- Ti5Cr2Pd21 (P-3m1): GGA-PBE lattice constant a 5.551 Å, lattice constant c 15.81 Å
- ScInAl2O6 (R3), under biaxial strain of +2% in the (11-20) plane: GGA-PBEsol lattice constant a 5.165 Å, lattice constant c 13.53 Å, density 5.025 g/cm³, mean distance to the nearest neighbour 1.930 Å, shortest distance from Sc to its first shell of neighbours 2.055 Å, longest distance from Sc to its first shell of neighbours 2.205 Å
- Cd5ZnS5Se (P3m1): GGA-PBE lattice constant a 4.161 Å, lattice constant c 20.51 Å, density 4.679 g/cm³, mean distance to the nearest neighbour 2.539 Å, shortest distance from Zn to its first shell of neighbours 2.484 Å, longest distance from Zn to its first shell of neighbours 2.487 Å
- ordered W0.5Mo0.5S2 (P-6m2): rev-vdW-DF2 lattice constant a 3.168 Å, lattice constant c 12.36 Å, density 6.303 g/cm³, mean distance to the nearest neighbour 2.413 Å, shortest distance from S to its first shell of neighbours 2.410 Å, longest distance from S to its first shell of neighbours 2.416 Å
- ordered Ta0.5Nb1.5CN (Pmm2), under biaxial strain of -2.25% in the (100) plane: GGA-PBE lattice constant a 3.100 Å, lattice constant b 5.333 Å, lattice constant c 5.143 Å, density 9.992 g/cm³, mean distance to the nearest neighbour 2.178 Å, shortest distance from C to its first shell of neighbours 2.177 Å
- GaSbSe2Te, 2D form: GGA-PBE lattice constant a 4.004 Å, mean distance to the nearest neighbour 2.757 Å, height between the outermost atoms 6.785 Å, shortest distance from Sb to its first shell of neighbours 2.793 Å, longest distance from Sb to its first shell of neighbours 3.135 Å
- InSbSeTe2 (R3m): rVV10 lattice constant a 4.293 Å, lattice constant c 29.63 Å, density 6.011 g/cm³, mean distance to the nearest neighbour 2.993 Å
- Sn3PbSe2Te2 (I4/mmm), under biaxial strain of -3% in the (001) plane: DFT-LDA lattice constant a 5.914 Å, lattice constant c 12.23 Å, density 7.581 g/cm³, mean distance to the nearest neighbour 2.957 Å, shortest distance from Se to its first shell of neighbours 2.957 Å, longest distance from Se to its first shell of neighbours 3.058 Å